With r2SCAN meta-GGA, we obtain for P2 S8 Zn3 in P-4n2 an energy spacing of the two uppermost valence bands of 0.10 eV.
With r2SCAN meta-GGA, we obtain for Bi2 O11 Sr6 in P1 an energy spacing of the two uppermost valence bands of 0.01 eV.
With r2SCAN meta-GGA, we obtain for argyrodite Cu8SiSe6 in Pmn21 an energy spacing of the two uppermost valence bands of 0.06 eV.
Calculations on Ba3 Er1 Sb3 in C2/c with r²SCAN+rVV10 yield an energy spacing of the two uppermost valence bands of 0.51 eV.
With r²SCAN+rVV10, we obtain for C18H8BrClF2O3 in P-1 an energy spacing of the two uppermost valence bands of 0.00 eV.
With r2SCAN meta-GGA, we obtain for B2 F10 H1 Pr1 in P21/m an energy spacing of the two uppermost valence bands of 0.12 eV.
With r²SCAN+rVV10, we obtain for AcCl3 (actinium(III) chloride) in P63/m an energy spacing of the two uppermost valence bands of 0.00 eV.
Calculations on Br1 H1 Se1 Ti1 in R3m with r²SCAN+rVV10 yield an energy spacing of the two uppermost valence bands of 0.69 eV.